harmonic transition-state theory on r2SCAN+rVV10//rev-vdW-DF2 predicts that the reaction cymene* → cyclo[C(C(CH3)2)CHCHC(CH3)CHCH]* + H* on Ru(0001) (cymene: p-cymene) (remark: the same calculation in rev-vdW-DF2 missed its lab check on barriers) has a log10 of the forward rate constant in s⁻¹ (200 °C) of 12.5, a log10 of the forward rate constant in s⁻¹ (300 °C) of 12.6, a log10 of the forward rate constant in s⁻¹ (400 °C) of 12.6, a log10 of the backward rate constant in s⁻¹ (300 °C, per site at unit coverages) of 5.6 and a log10 of the reaction probability per collision from the gas (300 °C) of 0.0. r2SCAN-D4//ωB97X-D3(BJ) predicts that the gas-phase ion-pair formation e⁻ + Mo(NtBu)Br → MoBr⁻ + NtBu⁺ (rearranged) + e⁻ (remark: not checked against measurements) has a thermochemical threshold energy at 0 K of 9.12 eV. HSE06-D3(BJ)//r2SCAN+rVV10 predicts that the etch step *Al + *OH + HCl(g) → *Al-Cl + H2O(g) (HCl turning OH into H2O) on AlN(10-10) passivated with a single OH on every outermost Al and a single H on every outermost N (simulation box with 0.93 nm² in-plane area) (remark: not checked against measurements; a higher saddle may lie on the way; the saddle covers only a later part of the step; the surface is metastable, as it has a lower form) has an activation barrier (from the start of the path) of 0.58 eV and a transition-state energy (relative to the separated reactants) of -0.18 eV. ωB97X-D3(BJ) predicts that gaseous NF2Br⁻ (doublet, in loosely held pieces, anion of: bromodifluoroamine) has a zero-point energy of 0.180 eV.